DFT results

Calculations on the reaction Si-CH3 + H2 → Si-H + CH4 of one molecule with one Si-CH3 bond in organosilicate glass (SiCOH) with two methyl groups to three Si (modelled as Si27C18O45H54) (at one 1.83 Å bond picked for a low transition state, with the attacked Si bonded to 3 O and 1 C, and the leaving C to 3 H and 1 Si at angles of 110°, 111° and 113° to the bond, in the product) with r²SCAN+rVV10 (remark: the glass is a bond-switching model) yield a distance from the attacked Si to the molecule's attacking H of 1.46 Å.

With r²SCAN+rVV10, we obtain for the reaction Si-OH + H2 → Si-H + H2O of one molecule with one Si-OH bond in a-SiO2 (1 OH per 6 Si, Si36O75H6 supercell) (at one 1.62 Å bond picked for a low transition state, with the attacked Si bonded to 4 O, and the leaving O to 1 H and 1 Si at an angle of 118° to the bond, in the product) (remark: the glass is a bond-switching model) a distance from the attacked Si to the molecule's attacking H of 1.47 Å.

With r²SCAN+rVV10, we obtain for the reaction Si-H + H2 → Si-H + H2 of one molecule with one Si-H bond in amorphous H12Si108 (a-Si:H, 10 at.% H) (at one 1.49 Å bond picked for a low transition state, with the attacked Si bonded to 2 H and 2 Si, and the leaving H to 1 Si, in the product) (remark: a learned potential made the glass) a distance from the attacked Si to the molecule's attacking H of 1.49 Å.